Within DFT (PBE), the Bi_Te defect (next to 4 Cd and 2 Mn) in CdMnTe2 [Cmmm, #65] (1-in-16 replacement) (remark: doubtful) is found to have a cell spin magnetic moment of 0.011 μB and a maximum local spin moment of 4.282 μB. Within r2SCAN+rVV10, the neutral V_Cl defect (2-fold site) in HfCl4 [P-1, #2] (30-site supercell, μ_Cl at the Cl-rich limit) (remark: doubtful: it includes the strain energy of another functional's geometry) is found to have an E_f of 4.3 eV. bcc Fe(111) surface (film thickness 8.2 Å) was studied in DFT (PBEsol) (remark: doubtful: it includes the strain energy of another functional's geometry), where its E_surf equals 3.1 J m⁻². As measured, Fe (α (bcc), Im-3m) has a mean surface energy of 2.2 J/m². Within DFT (PBEsol), the neutral Pb_Ge defect (next to 3 Ge and 1 Si) in PbSiGe2 [P3m1, #156] (periodic cell with 36 atoms) is found to have a DOS near EF (about ±0.4 eV) of 0.166 states/eV per atom. Within DFT-LDA, Mg substituting for In (next to 3 P and 1 Sb) in In4P2AsSb [R3m] (1 in 16) is found to have a calculated ε(lowest unoccupied) − ε(highest occupied) of 0.000 eV. Within PET-OMat-S (machine-learned potential), Li6VBr4Cl4 [I4/mmm, #139] is found to have an average volume per atom of 20 Å3/atom. Within AM05, AlGaAs2(010) surface [Cm, #8] (film thickness 7.9 Å) (remark: doubtful: it includes the strain energy of another functional's geometry) is found to have an E_surf of 0.6 J m⁻². In2AlAsSb2(010) surface [Imm2, #44] (film thickness 19.8 Å) was studied in HSE06@PBE, where its calculated band gap equals 0.8 eV. Ga2AlAsSb2 [Imm2] was studied in PET-MAD-S 1.6+D3(BJ) (machine-learned potential), where its incompressibility equals 58 GPa. Within DFT (PBE), TiCoNiSi6(100) surface [I4mm, #107] (film thickness 3.7 Å) is found to have an E_surf of 1.3 J m⁻². Within DFT (PBEsol), the Bi_Ge defect in Mg2SnGeO6 [R3, #146] (1-in-4 replacement) is found to have a substitutional energy of 3.5 eV. Within DFT (PBE), Pd [Fm-3m] is found to have a DOS near EF (about ±0.2 eV) of 2.238 states/eV per atom and an average Fermi velocity of 2.803 10⁵ m/s. Ti2Mo5(001) surface [C2/m, #12] (film thickness 13.9 Å) was studied in MACE-MPA-0 (machine-learned potential), where its E_surf equals 3.0 J m⁻². Within hybrid DFT (HSE06), a sheet of TiSnTeSSe2 (remark: doubtful: the step to a band edge, which was taken from another method's bands, may not hold here) is found to have a calculated band gap of 0.3 eV. Within DFT (PBE), a (10-10)-oriented film of PdAuSn2 (thickness of about 15 Å, with substitution of the outermost Sn by Bi) is found to have a work function Φ of 4.1 eV. RuPt2NiAl4 [Pmmm, #47] was studied in DFT (PBEsol), where its formation energy equals -0.8 eV/atom.